Simulation summary

r2SCAN predicts that V5S4(1 1 0) (#87) (outermost layer S, subsurface V) has a perpendicular relaxation of the outermost sulfur atoms away from the slab's central plane of 0.06 Å.

r²SCAN+rVV10 predicts that the (110) surface of Ag2CdGeTeSe3 (Cm) (ending in half a plane of Cd over Se, from the bulk band edges) has an electron affinity of 5.3 eV.